Calculated properties

monoclinic HfO2 [P21/c], N on O's site next to interstitial Li, charge +1, spin 1/2, on the O site with 3 Hf at a mean 2.08 Å, about C1 symmetry, nucleus: O with 3 Hf at 2.03 to 2.16 Å, 2.86 Å from the atom with the most spin by r2SCAN on HSE06 geometries (remark: this charge is never the stable one; in a test radical the isotropic part was over 25% off the all-electron value) => a_iso(¹⁷O) -9.20 MHz, anisotropic ¹⁷O hyperfine coupling constant b (A∥ = a + 2b) -4.41 MHz